compound; space group; theory; remark; E_f [eV per atom]
orthorhombic GaHf₃N₂; Immm; r2SCAN; -; -1.1
Cs2CaCl4; I4/mmm; PBEsol+D3; -; -2.6
orthorhombic Co₆WMo; Cmmm; r2SCAN; doubtful; 0.1
orthorhombic Sb₂S₂Se; Pnnm; mBEEF; doubtful: it includes the strain energy of another functional's geometry; -0.2
trigonal Ag₅ZrO₃; P31m; r2SCAN; -; -0.9
monoclinic BaSiS₃; C2/m; AM05; doubtful: it includes the strain energy of another functional's geometry; -1.3
trigonal Bi₂Zn₂NaRb; P-3m1; PET-OMat-S (machine-learned potential); -; -0.2
TiMoP2; P-3m1; HSE06; -; -0.9